## SrEuGeSe4 (Ama2)
r2SCAN+rVV10 shifted to the HSE06 gap results
refractive index in the long-wavelength limit: 2.37
high-frequency dielectric constant ε∞: 5.63
refractive index n (λ = 589 nm): 2.58
long-wavelength refractive-index anisotropy: 0.104
birefringence at a wavelength of 589 nm: 0.121
absorption threshold for vertical transitions at α = 1 μm⁻¹: 1.92 eV

## C7H3Cl2NO (P-1)
r2SCAN+rVV10 shifted to the HSE06 gap results
refractive index in the long-wavelength limit: 1.86
high-frequency dielectric constant ε∞: 3.47
refractive index n (λ = 589 nm): 1.93
long-wavelength refractive-index anisotropy: 0.544
birefringence at a wavelength of 589 nm: 0.631
Abbe coefficient: 17

## KHfCl14 (P1)
r2SCAN+rVV10 shifted to the HSE06 gap results
refractive index in the long-wavelength limit: 2.06
high-frequency dielectric constant ε∞: 4.24
refractive index n (λ = 589 nm): 1.91
long-wavelength refractive-index anisotropy: 0.661
birefringence at a wavelength of 589 nm: 0.558
absorption threshold for vertical transitions at α = 1 μm⁻¹: 1.21 eV

## Cs2PbZr3O8 (R3m)
r2SCAN shifted to the HSE06 gap results
refractive index in the long-wavelength limit: 1.94
high-frequency dielectric constant ε∞: 3.77
refractive index n (λ = 589 nm): 1.99
long-wavelength refractive-index anisotropy: 0.121
birefringence at a wavelength of 589 nm: 0.131
Abbe coefficient: 28

## HoBi2O4Br (P4/mmm)
r2SCAN shifted to the HSE06 gap results
refractive index in the long-wavelength limit: 2.27
high-frequency dielectric constant ε∞: 5.16
refractive index n (λ = 589 nm): 2.36
long-wavelength refractive-index anisotropy: 0.088
birefringence at a wavelength of 589 nm: 0.091
absorption threshold for vertical transitions at α = 1 μm⁻¹: 3.06 eV

## Tl3BiI4Br2 (C2)
r2SCAN shifted to the HSE06 gap with spin–orbit coupling results
refractive index in the long-wavelength limit: 2.45
high-frequency dielectric constant ε∞: 6.00
refractive index n (λ = 589 nm): 2.97
long-wavelength refractive-index anisotropy: 0.082
birefringence at a wavelength of 589 nm: 0.163
absorption threshold for vertical transitions at α = 1 μm⁻¹: 1.93 eV

## In3UI2Cl6 (C2/m)
r2SCAN+U shifted to the HSE06 gap results
refractive index in the long-wavelength limit: 2.36
high-frequency dielectric constant ε∞: 5.59
refractive index n (λ = 589 nm): 2.59
long-wavelength refractive-index anisotropy: 0.481
birefringence at a wavelength of 589 nm: 1.099
absorption threshold for vertical transitions at α = 1 μm⁻¹: 0.63 eV

## MgCo3O(PO4)3 (P-1)
r2SCAN+U shifted to the HSE06 gap results
refractive index in the long-wavelength limit: 2.01
high-frequency dielectric constant ε∞: 4.03
refractive index n (λ = 589 nm): 2.22
long-wavelength refractive-index anisotropy: 0.138
birefringence at a wavelength of 589 nm: 0.274
absorption threshold for vertical transitions at α = 1 μm⁻¹: 2.35 eV

## ZnInPS (R3m)
r2SCAN shifted to the HSE06 gap results
refractive index in the long-wavelength limit: 2.64
high-frequency dielectric constant ε∞: 6.95
refractive index n (λ = 589 nm): 2.88
long-wavelength refractive-index anisotropy: 0.029
birefringence at a wavelength of 589 nm: 0.043
absorption threshold for vertical transitions at α = 1 μm⁻¹: 1.84 eV

## Ca2Cu2HfS5 (C2/m)
r2SCAN shifted to the HSE06 gap results
refractive index in the long-wavelength limit: 2.70
high-frequency dielectric constant ε∞: 7.28
refractive index n (λ = 589 nm): 2.86
long-wavelength refractive-index anisotropy: 0.181
birefringence at a wavelength of 589 nm: 0.240
absorption threshold for vertical transitions at α = 1 μm⁻¹: 1.27 eV

## PdPO4·H2O (C2/c)
r2SCAN shifted to the HSE06 gap results
refractive index in the long-wavelength limit: 2.08
high-frequency dielectric constant ε∞: 4.33
refractive index n (λ = 589 nm): 2.25
long-wavelength refractive-index anisotropy: 0.102
birefringence at a wavelength of 589 nm: 0.240
Abbe coefficient: 5.6

## NaLi2TaSe4 (P-42m)
r2SCAN+rVV10 shifted to the HSE06 gap results
refractive index in the long-wavelength limit: 1.95
high-frequency dielectric constant ε∞: 3.78
refractive index n (λ = 589 nm): 2.05
long-wavelength refractive-index anisotropy: 0.036
birefringence at a wavelength of 589 nm: 0.047
Abbe coefficient: 12

## Fr4HBr3 (Cmmm)
r2SCAN+rVV10 shifted to the HSE06 gap results
refractive index in the long-wavelength limit: 1.68
high-frequency dielectric constant ε∞: 2.81
refractive index n (λ = 589 nm): 1.71
long-wavelength refractive-index anisotropy: 0.002
birefringence at a wavelength of 589 nm: 0.003
Abbe coefficient: 26

## C13H14ClN5 (P-1)
r2SCAN+rVV10 shifted to the HSE06 gap results
refractive index in the long-wavelength limit: 1.81
high-frequency dielectric constant ε∞: 3.29
refractive index n (λ = 589 nm): 1.86
long-wavelength refractive-index anisotropy: 0.473
birefringence at a wavelength of 589 nm: 0.536
Abbe coefficient: 21

## tungsten sulfide selenide (WSeS) (P-6m2)
r2SCAN shifted to the HSE06 gap with spin–orbit coupling results
refractive index in the long-wavelength limit: 3.41
high-frequency dielectric constant ε∞: 11.7
refractive index n (λ = 589 nm): 4.16
long-wavelength refractive-index anisotropy: 0.711
birefringence at a wavelength of 589 nm: 1.395
absorption threshold for vertical transitions at α = 1 μm⁻¹: 1.74 eV

## Ca4Al2(CO3)(OH)12·5H2O (P1)
r2SCAN+rVV10 shifted to the HSE06 gap results
refractive index in the long-wavelength limit: 1.56
high-frequency dielectric constant ε∞: 2.44
refractive index n (λ = 589 nm): 1.57
long-wavelength refractive-index anisotropy: 0.021
birefringence at a wavelength of 589 nm: 0.023
Abbe coefficient: 75

## C17H16BrNO (P21)
r2SCAN+rVV10 shifted to the HSE06 gap results
refractive index in the long-wavelength limit: 1.78
high-frequency dielectric constant ε∞: 3.18
refractive index n (λ = 589 nm): 1.83
long-wavelength refractive-index anisotropy: 0.207
birefringence at a wavelength of 589 nm: 0.237
Abbe coefficient: 22

## Cd5(PO4)3Cl (P63/m)
r2SCAN shifted to the HSE06 gap results
refractive index in the long-wavelength limit: 1.79
high-frequency dielectric constant ε∞: 3.21
refractive index n (λ = 589 nm): 1.81
long-wavelength refractive-index anisotropy: 0.002
birefringence at a wavelength of 589 nm: 0.002
Abbe coefficient: 52

## AgNi2RuO6 (R3)
r2SCAN+U shifted to the HSE06 gap results
refractive index in the long-wavelength limit: 3.95
high-frequency dielectric constant ε∞: 15.6
refractive index n (λ = 589 nm): 3.02
long-wavelength refractive-index anisotropy: 0.195
birefringence at a wavelength of 589 nm: 0.130
absorption threshold for vertical transitions at α = 1 μm⁻¹: 1.32 eV

## KTi(CO3)(PO4) (P21)
r2SCAN shifted to the HSE06 gap results
refractive index in the long-wavelength limit: 1.71
high-frequency dielectric constant ε∞: 2.91
refractive index n (λ = 589 nm): 1.74
long-wavelength refractive-index anisotropy: 0.125
birefringence at a wavelength of 589 nm: 0.133
Abbe coefficient: 28

## CsTl2AgBr4 (Cmcm)
r2SCAN+rVV10 shifted to the HSE06 gap results
refractive index in the long-wavelength limit: 1.99
high-frequency dielectric constant ε∞: 3.98
refractive index n (λ = 589 nm): 2.07
long-wavelength refractive-index anisotropy: 0.003
birefringence at a wavelength of 589 nm: 0.006
Abbe coefficient: 17

## Tl2NiO4 (Ima2)
r2SCAN+U shifted to the HSE06 gap results
refractive index in the long-wavelength limit: 2.42
high-frequency dielectric constant ε∞: 5.84
refractive index n (λ = 589 nm): 2.59
long-wavelength refractive-index anisotropy: 0.138
birefringence at a wavelength of 589 nm: 0.037
absorption threshold for vertical transitions at α = 1 μm⁻¹: 1.09 eV

## Fr2KMoF6 (Fm-3m)
r2SCAN+U shifted to the HSE06 gap results
refractive index in the long-wavelength limit: 1.60
high-frequency dielectric constant ε∞: 2.56
refractive index n (λ = 589 nm): 1.61
Abbe coefficient: 64
absorption threshold for vertical transitions at α = 1 μm⁻¹: 7.27 eV
computed excess of the optical onset over the energy gap: 3.24 eV

## NH4Zn(NH3)PO4 (P21/c)
r2SCAN+rVV10 shifted to the HSE06 gap results
refractive index in the long-wavelength limit: 1.58
high-frequency dielectric constant ε∞: 2.51
refractive index n (λ = 589 nm): 1.59
long-wavelength refractive-index anisotropy: 0.010
birefringence at a wavelength of 589 nm: 0.010
Abbe coefficient: 74

## CsGaVF6 (P312)
r2SCAN+U shifted to the HSE06 gap results
refractive index in the long-wavelength limit: 1.44
high-frequency dielectric constant ε∞: 2.07
refractive index n (λ = 589 nm): 1.45
long-wavelength refractive-index anisotropy: 0.004
birefringence at a wavelength of 589 nm: 0.004
Abbe coefficient: 68

## TlSn2VF8 (P-1)
r2SCAN+U shifted to the HSE06 gap results
refractive index in the long-wavelength limit: 1.79
high-frequency dielectric constant ε∞: 3.21
refractive index n (λ = 589 nm): 1.84
long-wavelength refractive-index anisotropy: 0.109
birefringence at a wavelength of 589 nm: 0.138
Abbe coefficient: 24

## Tl2PbGeS4 (P21/c)
r2SCAN+rVV10 shifted to the HSE06 gap results
refractive index in the long-wavelength limit: 2.77
high-frequency dielectric constant ε∞: 7.66
refractive index n (λ = 589 nm): 3.06
long-wavelength refractive-index anisotropy: 0.006
birefringence at a wavelength of 589 nm: 0.021
absorption threshold for vertical transitions at α = 1 μm⁻¹: 2.66 eV

## NpH3CPO5 (P-1)
r2SCAN+rVV10 shifted to the HSE06 gap results
refractive index in the long-wavelength limit: 1.66
high-frequency dielectric constant ε∞: 2.77
refractive index n (λ = 589 nm): 1.69
long-wavelength refractive-index anisotropy: 0.117
birefringence at a wavelength of 589 nm: 0.111
Abbe coefficient: 44

## CaPtTeO6 (P312)
r2SCAN shifted to the HSE06 gap results
refractive index in the long-wavelength limit: 2.04
high-frequency dielectric constant ε∞: 4.16
refractive index n (λ = 589 nm): 2.09
long-wavelength refractive-index anisotropy: 0.184
birefringence at a wavelength of 589 nm: 0.207
Abbe coefficient: 28

## C15H17NO4 (P-1)
r2SCAN+rVV10 shifted to the HSE06 gap results
refractive index in the long-wavelength limit: 1.76
high-frequency dielectric constant ε∞: 3.10
refractive index n (λ = 589 nm): 1.81
long-wavelength refractive-index anisotropy: 0.231
birefringence at a wavelength of 589 nm: 0.259
Abbe coefficient: 23

## CsLiAc2S4 (Cmcm)
r2SCAN+rVV10 shifted to the HSE06 gap results
refractive index in the long-wavelength limit: 2.12
high-frequency dielectric constant ε∞: 4.51
refractive index n (λ = 589 nm): 2.21
long-wavelength refractive-index anisotropy: 0.031
birefringence at a wavelength of 589 nm: 0.039
Abbe coefficient: 17

## Rb3SiF7 (P4/mbm)
r2SCAN shifted to the HSE06 gap results
refractive index in the long-wavelength limit: 1.42
high-frequency dielectric constant ε∞: 2.02
refractive index n (λ = 589 nm): 1.43
long-wavelength refractive-index anisotropy: 0.003
birefringence at a wavelength of 589 nm: 0.003
Abbe coefficient: 120